| Formula | System | Theory | Remark | Segregation energy from a substitutional site in bulk Rh (negative if bound) [eV] |
|---|---|---|---|---|
| Cr at the Σ11 (113)[1-10] symmetric tilt grain boundary in fcc Rh | substituting for Rh 2.3 Å from the boundary plane, one solute atom per 0.84 nm² | r2SCAN meta-GGA | this method missed its lab check | 0.04 |